Compound & Theory & Thermal ionisation energy of the first trapped electron [eV] & First-electron lattice relaxation energy E_rel [eV] & Defect correlation energy U [eV] \\
\hline
vacancy on a fourfold site next to Sn and Sc in HfO2 at a relative chemical potential Δμ(O) of −2 eV & VASP (PBEsol, Makov-Payne) & 1.76 & 1.38 & -0.486 \\